Relaxed structures from a DFT study of an N vacancy near the interface of HfO2 on GaN(0001)

They can include metastable forms and reference structures, such as a clean host or a free molecule. Learned potentials proposed many of the starting structures, and made any amorphous part.

A periodic cell (Ga75H4Hf36N74O73, charge -3), relaxed in r2SCAN:
262
Lattice="11.4785 0 0 -0.4415 11.47 0 0.3635 -0.1144 23.3649" pbc="T T T"
N 6.734 0.401 0.082
N 8.958 2.573 0.058
N 5.792 3.35 0.052
N 2.584 3.91 0.111
N 10.976 4.697 0.089
N 4.928 6.35 0.077
N 10.238 7.847 0.054
N 0.572 1.559 0.185
N 7.018 8.614 0.206
N 4.178 9.323 0.178
N 8.019 5.611 0.251
N 9.353 10.887 0.346
N 3.698 0.962 0.369
Ga 4.374 4.55 0.71
Ga 8.508 0.809 0.787
Ga 10.744 2.889 0.816
Ga 7.56 3.765 0.775
Ga 1.277 5.243 0.771
Ga 9.85 6.095 0.833
Ga 0.673 8.342 0.791
Ga 8.847 9.034 0.767
Ga 2.796 10.573 0.766
Ga 5.411 1.604 0.888
Ga 2.258 2.162 0.912
Ga 6.637 6.838 0.947
Ga 3.501 7.561 0.859
Ga 5.848 10.048 0.853
Ga -0.283 11.317 0.993
N 7.556 3.766 2.746
N 4.432 4.566 2.707
N 1.325 5.353 2.708
N 2.811 10.742 2.737
N 8.502 0.715 2.76
N 5.412 1.542 2.814
N 2.271 2.267 2.845
N 10.685 2.96 2.783
N 9.687 5.988 2.763
N 3.51 7.623 2.773
N 8.946 9.054 2.757
N 5.849 9.947 2.803
N 6.629 6.833 2.853
N -0.304 11.321 2.896
Ga 1.369 7.542 3.208
Ga 6.728 0.247 3.425
Ga 3.63 1.003 3.411
Ga 8.908 2.507 3.401
Ga 5.781 3.335 3.393
Ga 2.645 4.12 3.373
Ga 11.09 4.804 3.381
Ga 7.971 5.547 3.428
Ga 4.803 6.358 3.404
Ga 10.361 7.751 3.424
Ga 7.161 8.631 3.413
Ga 4.027 9.395 3.371
Ga 9.366 10.843 3.417
Ga 0.518 1.691 3.453
Ga 1.105 9.988 3.485
N 6.694 0.237 5.379
N 3.599 1.006 5.376
N 0.48 1.766 5.406
N 8.885 2.522 5.379
N 5.786 3.316 5.359
N 2.68 4.077 5.355
N 11.066 4.817 5.373
N 7.981 5.582 5.394
N 4.882 6.363 5.37
N 1.774 7.135 5.408
N 7.111 8.645 5.381
N 4.029 9.414 5.359
N 9.318 10.92 5.387
N 10.156 7.873 5.461
N 0.942 10.215 5.508
Ga 11.521 -0.019 6.029
Ga 8.457 0.73 6.01
Ga 5.365 1.516 5.968
Ga 2.26 2.283 5.968
Ga 10.65 3.051 6.02
Ga 7.558 3.799 5.995
Ga 4.445 4.585 5.975
Ga 1.354 5.375 5.972
Ga 9.754 6.097 6.028
Ga 6.649 6.867 5.999
Ga 3.521 7.634 5.965
Ga 0.469 8.395 6.013
Ga 8.868 9.144 6.047
Ga 5.783 9.913 5.989
Ga 2.715 10.687 6.016
N 5.373 1.5 7.921
N 2.262 2.275 7.933
N 4.471 4.576 7.936
N 11.504 0.002 8
N 8.45 0.727 7.98
N 10.652 3.051 8.017
N 7.569 3.798 7.96
N 1.357 5.332 7.99
N 9.752 6.093 8.012
N 6.658 6.875 7.982
N 3.565 7.635 7.974
N 0.458 8.392 8.022
N 8.864 9.169 8.024
N 5.787 9.915 7.958
N 2.715 10.685 7.981
Ga 3.604 1.01 8.537
Ga 5.789 3.282 8.53
Ga 2.706 4.058 8.539
Ga 6.676 0.217 8.586
Ga 0.516 1.762 8.606
Ga 8.878 2.506 8.587
Ga 11.08 4.848 8.646
Ga 7.982 5.594 8.595
Ga 4.882 6.363 8.588
Ga 1.797 7.127 8.59
Ga 7.103 8.666 8.645
Ga 4.031 9.409 8.601
Ga 0.923 10.189 8.56
Ga 10.174 7.883 8.653
Ga 9.33 10.935 8.667
N 6.685 0.205 10.545
N 3.627 1.015 10.467
N 5.802 3.261 10.464
N 2.753 4.04 10.489
N 0.919 10.202 10.515
N 0.552 1.771 10.594
N 8.878 2.483 10.571
N 7.96 5.586 10.557
N 4.864 6.359 10.571
N 1.783 7.119 10.608
N 10.162 7.88 10.635
N 7.095 8.683 10.609
N 4.019 9.421 10.569
N 9.357 10.938 10.642
N 11.088 4.859 10.68
Ga 2.358 2.274 11.133
Ga 10.657 3.032 11.089
Ga 7.534 3.782 11.069
Ga 4.514 4.533 11.125
Ga 1.457 5.282 11.14
Ga 6.649 6.897 11.148
Ga 0.451 8.45 11.124
Ga 2.69 10.723 11.082
Ga 8.422 0.673 11.192
Ga 5.378 1.499 11.154
Ga 3.55 7.66 11.193
Ga 11.566 -0.02 11.268
Ga 9.684 6.12 11.322
Ga 5.754 9.947 11.287
Ga 8.858 9.159 11.369
O 10.582 2.797 12.944
O 7.513 3.666 12.944
H 8.827 9.242 12.921
O 2.496 11.03 12.871
O 5.345 1.304 12.957
O 2.506 2.386 13.028
O 4.814 4.233 12.951
O 2.075 5.262 12.953
O 6.416 6.909 12.995
O 0.619 8.627 13.01
O 0.322 0.077 13.144
O 8.289 0.608 13.123
O 9.232 6.211 13.107
O 3.389 7.871 13.087
O 5.628 9.935 13.153
Hf 8.812 2.461 13.937
Hf 1.538 7.042 13.89
Hf 0.692 1.932 13.99
Hf 6.459 5.113 14.097
Hf 3.912 0.839 14.165
Hf 5.145 8.049 14.182
Hf 3.36 4.346 14.348
Hf 1.235 10.191 14.35
O 4.717 6.042 14.619
O 11.448 5.98 14.69
Hf 6.895 11.075 14.675
Hf 9.444 6.168 15.044
O 6.837 8.989 14.977
O 8.97 4.091 15.092
O 1.87 0.806 15.16
O 1.488 3.423 15.182
O 3.091 10.454 15.167
O 10.47 1.827 15.371
O 2.429 5.91 15.433
O 5.568 0.414 15.531
O 3.972 2.547 15.452
O 1.487 8.27 15.477
O 7.768 1.689 15.551
O 7.449 6.315 15.59
O 6.055 4.089 15.769
O -0.14 10.139 15.815
O 8.573 10.708 15.862
O 4.324 8.397 16.108
O 9.701 7.931 16.232
Hf 0.712 4.942 16.344
Hf 10.733 0.17 16.682
Hf 6.007 2.23 16.714
Hf 7.845 8.835 16.667
Hf 4.216 10.417 16.848
O 10.032 5.24 16.888
Hf 9.389 3.13 16.95
Hf 3.004 7.157 16.984
Hf 2.508 2.207 17.056
O 6.264 10.205 17.098
Hf -0.004 8.584 17.227
O 4.668 5.839 17.279
O 2.43 4.342 17.378
Hf 6.687 5.457 17.446
O 11.446 3.513 17.547
O 0.736 6.596 17.53
O 0.861 1.137 17.561
O 7.545 3.454 17.605
O 3.578 0.533 17.672
O 2.057 8.932 17.847
O 6.893 7.512 17.909
O 9.807 1.416 18.046
O 4.456 2.861 18.083
O 10.636 10.211 18.206
O 6.111 0.924 18.338
O 8.191 9.599 18.658
Hf 3.829 4.75 18.799
O 8.444 5.822 18.817
O 4.447 9.829 18.814
Hf 10.433 5.671 18.895
O 3.136 6.769 19.007
O 10.41 7.697 19.075
Hf 11.571 2.256 19.2
Hf 6.377 10.585 19.175
O 2.214 2.572 19.271
O 5.871 4.883 19.262
Hf 4.29 1.199 19.625
O 10.107 3.721 19.596
Hf 7.914 7.608 19.724
Hf 2.845 9.004 19.709
Hf 9.635 10.506 19.957
O 11.335 0.612 20.339
O 2.359 10.82 20.291
O 8.333 0.183 20.432
O 6.44 8.934 20.45
O 1.47 5.043 20.46
O 5.691 0.083 20.735
O 5.55 2.533 20.677
O 1.319 7.909 20.703
O 3.933 4.705 20.96
O 10.152 5.905 21.04
O 9.045 8.763 20.993
O 3.993 7.966 21.083
Hf 6.165 4.443 21.198
O 6.921 6.468 21.16
O 11.176 9.906 21.208
O 0.25 2.888 21.271
O 7.944 3.439 21.255
Hf 2.621 6.461 21.271
O 2.986 1.534 21.368
Hf 10.851 7.885 21.352
Hf 7.073 1.36 21.517
Hf 2.2 3.376 21.472
Hf 1.455 -0.005 21.638
Hf 10.02 3.92 21.672
Hf 5.759 8.027 22.09
H 8.264 5.743 22.629
H 4.02 0.969 22.72
H 9.826 10.754 22.7
N 2.294 6.733 23.282
N 1.399 10.184 23.334

A periodic cell (Ga75H4Hf36N74O73, charge -2, net moment 1 μB), relaxed in r2SCAN:
262
Lattice="11.4785 0 0 -0.4415 11.47 0 0.3635 -0.1144 23.3649" pbc="T T T"
N 6.737 0.43 0.075
N 8.962 2.614 0.07
N 5.789 3.409 0.066
N 2.57 3.998 0.126
N 10.984 4.741 0.111
N 4.888 6.41 0.129
N 1.839 7.02 0.084
N 10.25 7.885 0.06
N 0.584 1.65 0.166
N 7.023 8.644 0.215
N 4.184 9.357 0.202
N 8.016 5.651 0.266
N 9.358 10.923 0.313
N 3.707 1.032 0.361
Ga 4.375 4.595 0.727
Ga 2.82 10.639 0.716
Ga 8.514 0.844 0.773
Ga 10.743 2.937 0.819
Ga 7.562 3.801 0.78
Ga 1.26 5.307 0.809
Ga 9.849 6.132 0.826
Ga 0.599 8.577 0.804
Ga 8.857 9.066 0.762
Ga 5.424 1.652 0.877
Ga 2.261 2.22 0.91
Ga 3.503 7.626 0.912
Ga 5.859 10.081 0.857
Ga -0.281 11.394 0.927
Ga 6.635 6.871 0.958
N 8.501 0.727 2.745
N 4.439 4.579 2.725
N 2.803 10.714 2.704
N 5.409 1.545 2.807
N 2.279 2.272 2.841
N 10.691 2.971 2.789
N 7.568 3.787 2.752
N 1.338 5.348 2.764
N 9.727 6.02 2.77
N 3.479 7.623 2.835
N 8.975 9.059 2.755
N 5.859 9.951 2.807
N -0.315 11.357 2.839
N 6.637 6.848 2.862
Ga 1.056 9.935 3.246
Ga 6.733 0.257 3.422
Ga 3.625 0.987 3.397
Ga 0.524 1.696 3.447
Ga 8.911 2.512 3.4
Ga 5.792 3.337 3.398
Ga 2.674 4.095 3.4
Ga 11.08 4.785 3.409
Ga 7.993 5.566 3.432
Ga 4.827 6.359 3.427
Ga 10.41 7.758 3.434
Ga 7.185 8.642 3.419
Ga 4.047 9.408 3.384
Ga 9.37 10.86 3.392
Ga 1.525 7.259 3.475
N 6.705 0.23 5.372
N 3.602 0.98 5.358
N 0.495 1.742 5.397
N 8.895 2.512 5.374
N 5.795 3.303 5.359
N 2.696 4.056 5.37
N 11.082 4.799 5.389
N 7.998 5.574 5.393
N 4.901 6.35 5.383
N 10.179 7.857 5.447
N 7.126 8.638 5.381
N 4.044 9.397 5.358
N 0.944 10.137 5.36
N 9.328 10.909 5.362
N 1.812 7.09 5.466
Ga 8.47 0.718 6.004
Ga 5.368 1.498 5.964
Ga 2.272 2.256 5.97
Ga 10.659 3.022 6.025
Ga 7.568 3.788 5.997
Ga 4.462 4.569 5.99
Ga 1.366 5.319 6.027
Ga 9.766 6.082 6.036
Ga 6.671 6.86 6.008
Ga 3.57 7.623 6.006
Ga 0.479 8.376 6.03
Ga 8.885 9.136 6.037
Ga 5.799 9.909 5.991
Ga 2.695 10.654 5.968
Ga 11.108 11.404 5.977
N 5.378 1.483 7.913
N 2.271 2.258 7.928
N 4.479 4.562 7.942
N 2.708 10.664 7.94
N 11.525 -0.028 7.956
N 8.46 0.711 7.97
N 10.662 3.031 8.014
N 7.577 3.784 7.957
N 1.367 5.311 8.009
N 9.763 6.078 8.011
N 6.668 6.863 7.983
N 3.577 7.62 7.986
N 0.471 8.374 8.014
N 8.877 9.152 8.01
N 5.794 9.903 7.954
Ga 3.608 0.984 8.525
Ga 5.797 3.263 8.532
Ga 6.685 0.205 8.584
Ga 0.524 1.735 8.592
Ga 8.884 2.489 8.585
Ga 2.72 4.033 8.553
Ga 7.989 5.58 8.597
Ga 4.897 6.347 8.602
Ga 1.809 7.11 8.607
Ga 7.114 8.655 8.643
Ga 4.034 9.404 8.596
Ga 0.931 10.173 8.564
Ga 9.347 10.92 8.65
Ga 11.084 4.828 8.657
Ga 10.181 7.869 8.655
N 6.69 0.193 10.539
N 3.631 0.996 10.455
N 5.805 3.245 10.463
N 2.759 4.023 10.496
N 0.924 10.188 10.51
N 0.556 1.754 10.578
N 8.882 2.469 10.564
N 7.965 5.573 10.553
N 4.87 6.345 10.575
N 1.788 7.105 10.608
N 10.169 7.866 10.629
N 7.102 8.671 10.604
N 4.021 9.41 10.561
N 9.366 10.926 10.625
N 11.093 4.844 10.679
Ga 2.362 2.253 11.13
Ga 10.662 3.014 11.083
Ga 7.537 3.767 11.064
Ga 4.52 4.518 11.131
Ga 1.462 5.266 11.147
Ga 0.455 8.437 11.126
Ga 2.695 10.709 11.085
Ga 8.428 0.659 11.188
Ga 5.381 1.483 11.152
Ga 6.656 6.886 11.152
Ga 3.555 7.648 11.194
Ga 11.57 -0.031 11.263
Ga 9.687 6.106 11.32
Ga 5.758 9.934 11.284
Ga 8.865 9.15 11.362
O 10.582 2.792 12.936
O 7.509 3.657 12.934
H 8.839 9.239 12.913
O 2.494 11.022 12.868
O 5.338 1.293 12.955
O 2.505 2.374 13.024
O 4.818 4.225 12.955
O 2.076 5.255 12.957
O 6.411 6.899 12.995
O 0.616 8.619 13.006
O 0.321 0.076 13.135
O 8.285 0.601 13.118
O 9.223 6.212 13.099
O 3.383 7.864 13.084
O 5.623 9.926 13.146
Hf 8.809 2.453 13.927
Hf 1.534 7.036 13.892
Hf 0.692 1.931 13.988
Hf 6.465 5.104 14.094
Hf 3.904 0.835 14.167
Hf 5.134 8.039 14.185
Hf 1.226 10.188 14.343
Hf 3.367 4.346 14.357
O 4.716 6.036 14.621
O 11.439 5.972 14.683
Hf 6.882 11.069 14.672
Hf 9.435 6.168 15.036
O 6.823 8.984 14.972
O 8.942 4.097 15.074
O 1.861 0.799 15.156
O 1.497 3.415 15.19
O 3.081 10.449 15.166
O 10.457 1.828 15.356
O 2.423 5.908 15.432
O 5.557 0.41 15.533
O 3.969 2.542 15.466
O 1.469 8.268 15.479
O 7.756 1.699 15.551
O 7.44 6.325 15.596
O 6.034 4.093 15.769
O 11.322 10.14 15.798
O 8.557 10.701 15.861
O 4.301 8.386 16.109
O 9.691 7.926 16.234
Hf 0.7 4.936 16.339
Hf 10.718 0.172 16.667
Hf 5.985 2.231 16.71
Hf 7.829 8.817 16.66
Hf 4.2 10.408 16.846
Hf 9.359 3.127 16.931
O 10.009 5.238 16.879
Hf 2.986 7.143 16.995
Hf 2.491 2.218 17.066
O 6.251 10.201 17.089
Hf -0.009 8.587 17.207
O 4.648 5.842 17.293
O 2.414 4.361 17.396
Hf 6.665 5.464 17.437
O 11.422 3.502 17.519
O 0.718 6.59 17.522
O 0.848 1.135 17.561
O 7.523 3.461 17.604
O 3.567 0.534 17.674
O 6.862 7.516 17.917
O 2.042 8.917 17.859
O 9.781 1.418 18.026
O 4.429 2.858 18.107
O 10.62 10.21 18.183
O 6.104 0.92 18.338
O 8.179 9.576 18.655
Hf 3.817 4.763 18.825
O 8.42 5.841 18.811
O 4.443 9.799 18.81
Hf 10.396 5.691 18.87
O 3.11 6.765 19.039
O 10.441 7.709 19.087
Hf 11.532 2.261 19.181
Hf 6.368 10.573 19.155
O 2.142 2.628 19.287
O 5.862 4.881 19.263
Hf 4.294 1.18 19.619
O 10.091 3.749 19.579
Hf 7.885 7.612 19.737
Hf 2.846 8.961 19.711
Hf 9.635 10.485 19.937
O 2.377 10.819 20.238
O 11.304 0.611 20.319
O 8.331 0.167 20.412
O 6.43 8.941 20.46
O 1.449 5.101 20.636
O 5.689 0.067 20.727
O 5.557 2.519 20.683
O 1.356 7.897 20.79
O 3.933 4.711 20.983
O 10.114 5.918 21.037
O 9.041 8.756 20.996
O 3.999 7.954 21.117
Hf 6.159 4.42 21.184
O 6.895 6.469 21.187
O 11.198 9.891 21.156
O 2.993 1.547 21.342
O 11.682 2.888 21.257
O 7.948 3.424 21.25
Hf 10.858 7.877 21.337
Hf 2.644 6.473 21.429
Hf 1.469 0.012 21.546
Hf 7.082 1.336 21.489
Hf 2.145 3.377 21.495
Hf 10 3.939 21.653
Hf 5.767 8.045 22.104
H 8.261 5.776 22.642
H 4.014 1.038 22.711
H 9.8 10.782 22.664
N 1.433 10.294 23.25

A periodic cell (Ga75H4Hf36N74O73, charge -1), relaxed in r2SCAN:
262
Lattice="11.4785 0 0 -0.4415 11.47 0 0.3635 -0.1144 23.3649" pbc="T T T"
N 6.709 0.417 0.08
N 8.946 2.596 0.076
N 5.751 3.361 0.08
N 2.536 3.983 0.138
N 10.978 4.712 0.135
N 4.857 6.377 0.104
N 1.777 7.049 0.147
N 0.964 10.197 0.107
N 0.557 1.553 0.21
N 7.964 5.606 0.244
N 6.954 8.631 0.18
N 4.141 9.345 0.2
N 9.33 10.918 0.315
N 3.648 0.962 0.38
Ga 4.353 4.565 0.728
Ga 8.768 9.075 0.669
Ga 8.486 0.834 0.777
Ga 10.735 2.899 0.822
Ga 7.526 3.767 0.778
Ga 1.242 5.3 0.843
Ga 9.793 6.079 0.782
Ga 0.329 8.37 0.773
Ga 5.813 10.075 0.839
Ga 2.76 10.57 0.776
Ga 5.376 1.611 0.88
Ga 2.231 2.195 0.914
Ga 6.605 6.852 0.93
Ga 3.509 7.612 0.893
Ga -0.32 11.329 1.03
N 8.507 0.759 2.747
N 7.585 3.808 2.75
N 4.447 4.577 2.725
N 9.776 6.072 2.737
N 8.868 9.14 2.674
N 5.398 1.543 2.81
N 2.277 2.288 2.847
N 10.718 2.985 2.794
N 1.367 5.457 2.804
N 6.676 6.849 2.833
N 3.629 7.636 2.813
N 5.854 9.982 2.792
N 2.77 10.686 2.762
N -0.286 11.293 2.929
Ga 10.357 7.926 3.099
Ga 6.743 0.275 3.422
Ga 3.618 0.991 3.412
Ga 8.929 2.537 3.402
Ga 5.805 3.338 3.395
Ga 2.681 4.12 3.412
Ga 11.114 4.821 3.403
Ga 8.037 5.592 3.414
Ga 4.899 6.337 3.428
Ga 7.153 8.657 3.398
Ga 4.091 9.432 3.406
Ga 9.351 10.885 3.401
Ga 0.534 1.689 3.468
Ga 1.805 7.368 3.512
Ga 1.119 9.924 3.535
N 10.285 7.902 5.244
N 6.727 0.243 5.37
N 3.629 0.996 5.368
N 0.516 1.763 5.41
N 8.92 2.529 5.371
N 5.827 3.318 5.354
N 2.725 4.065 5.373
N 11.117 4.819 5.372
N 8.041 5.6 5.37
N 4.939 6.357 5.38
N 7.163 8.648 5.359
N 4.079 9.41 5.376
N 9.349 10.931 5.362
N 1.864 7.098 5.474
N 0.988 10.19 5.491
Ga 11.555 -0.026 6.014
Ga 8.488 0.736 6.008
Ga 5.398 1.518 5.969
Ga 2.296 2.269 5.983
Ga 10.68 3.049 6.024
Ga 7.602 3.813 5.988
Ga 4.493 4.578 5.993
Ga 1.399 5.327 6.025
Ga 9.821 6.141 5.956
Ga 6.708 6.873 6
Ga 3.624 7.634 6.033
Ga 0.521 8.386 6.031
Ga 8.948 9.133 5.971
Ga 5.844 9.922 5.999
Ga 2.763 10.686 6.03
N 5.404 1.498 7.914
N 2.297 2.269 7.936
N 7.605 3.802 7.946
N 4.506 4.574 7.942
N 9.798 6.114 7.948
N 11.546 -0.006 7.975
N 8.484 0.724 7.968
N 10.686 3.051 8.007
N 1.395 5.325 8.001
N 6.696 6.876 7.968
N 3.61 7.632 7.995
N 0.499 8.383 8.002
N 8.919 9.152 7.956
N 5.83 9.914 7.955
N 2.75 10.682 7.979
Ga 5.827 3.278 8.533
Ga 6.71 0.22 8.587
Ga 3.64 1.008 8.55
Ga 0.546 1.757 8.604
Ga 8.91 2.504 8.579
Ga 2.745 4.046 8.555
Ga 11.103 4.853 8.633
Ga 8.029 5.601 8.569
Ga 4.93 6.355 8.605
Ga 1.837 7.121 8.608
Ga 10.211 7.883 8.647
Ga 7.155 8.663 8.626
Ga 4.074 9.413 8.614
Ga 0.958 10.187 8.563
Ga 9.367 10.922 8.636
N 6.709 0.204 10.538
N 3.656 1.014 10.476
N 5.827 3.255 10.461
N 2.777 4.035 10.494
N 7.993 5.588 10.526
N 0.946 10.199 10.506
N 0.575 1.768 10.585
N 8.904 2.48 10.555
N 4.894 6.354 10.574
N 1.81 7.116 10.602
N 10.192 7.879 10.612
N 7.131 8.679 10.589
N 4.046 9.417 10.57
N 9.384 10.929 10.609
N 11.109 4.859 10.656
Ga 7.562 3.786 11.046
Ga 2.379 2.269 11.14
Ga 10.68 3.031 11.08
Ga 4.539 4.527 11.126
Ga 1.475 5.278 11.135
Ga 6.684 6.894 11.147
Ga 0.477 8.449 11.119
Ga 2.717 10.719 11.087
Ga 8.452 0.667 11.173
Ga 5.409 1.495 11.171
Ga 3.577 7.655 11.198
Ga 11.586 -0.023 11.256
Ga 9.709 6.12 11.304
Ga 5.786 9.941 11.277
Ga 8.889 9.158 11.356
O 10.589 2.804 12.934
O 7.511 3.668 12.915
H 8.861 9.243 12.907
O 2.492 11.032 12.868
O 5.368 1.279 12.975
O 2.506 2.391 13.037
O 4.808 4.213 12.95
O 2.062 5.256 12.951
O 6.413 6.893 12.989
O 0.619 8.625 12.997
O 0.321 0.08 13.132
O 8.302 0.604 13.099
O 9.237 6.228 13.075
O 3.385 7.867 13.085
O 5.637 9.929 13.135
Hf 8.805 2.464 13.907
Hf 1.526 7.038 13.887
Hf 0.689 1.931 13.99
Hf 6.448 5.093 14.087
Hf 3.908 0.827 14.169
Hf 5.136 8.031 14.187
Hf 3.348 4.34 14.342
Hf 1.22 10.192 14.34
O 4.703 6.03 14.61
Hf 6.866 11.086 14.634
O 11.428 5.98 14.68
Hf 9.416 6.185 15.015
O 6.81 9.004 14.977
O 8.931 4.097 15.06
O 1.862 0.802 15.16
O 1.473 3.407 15.212
O 3.073 10.447 15.166
O 10.452 1.84 15.369
O 2.41 5.902 15.425
O 5.548 0.394 15.548
O 7.739 1.7 15.52
O 3.965 2.535 15.458
O 1.453 8.272 15.471
O 7.419 6.311 15.572
O 6.021 4.086 15.77
O 11.32 10.152 15.803
O 8.54 10.729 15.864
O 4.288 8.378 16.109
O 9.677 7.943 16.213
Hf 0.68 4.947 16.334
Hf 10.709 0.175 16.672
Hf 5.985 2.219 16.707
Hf 7.826 8.854 16.658
O 9.968 5.258 16.85
Hf 9.348 3.125 16.913
Hf 4.176 10.389 16.858
Hf 2.511 2.22 17.048
Hf 2.969 7.132 16.993
O 6.219 10.18 17.121
Hf -0.021 8.578 17.188
O 4.631 5.839 17.295
O 2.396 4.346 17.386
Hf 6.65 5.451 17.417
O 0.728 6.6 17.496
O 0.831 1.205 17.552
O 7.519 3.441 17.59
O 11.36 3.611 17.633
O 3.537 0.519 17.704
O 6.876 7.503 17.889
O 2.038 8.917 17.851
O 9.788 1.417 18.041
O 4.415 2.845 18.093
O 10.62 10.2 18.196
O 6.091 0.925 18.352
O 8.169 9.595 18.65
Hf 3.794 4.749 18.82
O 8.384 5.784 18.812
O 4.409 9.822 18.839
Hf 10.354 5.588 18.865
O 3.073 6.741 19.042
O 10.402 7.63 19.07
Hf 11.529 2.252 19.207
Hf 6.35 10.577 19.161
O 2.156 2.672 19.325
O 5.84 4.859 19.254
Hf 4.274 1.174 19.631
O 10.029 3.672 19.64
Hf 7.869 7.59 19.701
Hf 2.828 8.927 19.709
Hf 9.615 10.5 19.943
O 11.371 0.577 20.34
O 8.321 0.176 20.431
O 6.403 8.918 20.43
O 2.321 10.723 20.357
O 5.668 0.066 20.739
O 5.501 2.518 20.693
O 1.39 5.102 20.682
O 1.328 7.882 20.804
O 9.006 8.759 20.946
O 3.895 4.716 20.982
O 10.064 5.864 21.029
O 3.963 7.914 21.123
Hf 6.123 4.422 21.172
O 6.872 6.462 21.169
Hf 10.804 7.83 21.245
O 11.143 9.863 21.216
O 11.674 2.866 21.292
O 7.896 3.407 21.272
O 2.928 1.484 21.362
Hf 7.049 1.342 21.499
Hf 2.137 3.353 21.468
Hf 2.592 6.457 21.46
Hf 1.421 -0.078 21.647
Hf 9.967 3.901 21.674
Hf 5.743 8.025 22.066
H 8.226 5.734 22.619
H 3.964 0.956 22.727
H 9.829 10.837 22.672
N 10.44 7.698 23.301
